Computed values

4H-carborundum, Sc-C pair (Sc_Si–C_i), 4H polytype, charge 0, spin 1/2, on the quasi-cubic site of Si, about Cs symmetry, nucleus: C with 4 Si at 1.86 to 1.91 Å, 3.49 Å from the atom with the most spin
functional: PBEsol on HSE06 geometries
isotropic ¹³C hyperfine coupling a: 6.80 MHz
axial ¹³C hyperfine coupling b (A∥ = a + 2b): 1.88 MHz
net spin on the atom (in its Voronoi cell): 0.017 electrons

C (carbon) (space group Fd-3m, no. 227), substitutional Pd (Pd_C), charge +1, spin 1/2, about C3v symmetry, nucleus: C with 3 C at 1.49 Å and 1 Pd at 1.86 Å, with the most spin
functional: PBEsol on HSE06 geometries
isotropic ¹³C hyperfine coupling a: 37.7 MHz
axial ¹³C hyperfine coupling b (A∥ = a + 2b): 47.7 MHz
net spin on the atom (in its Voronoi cell): 0.374 electrons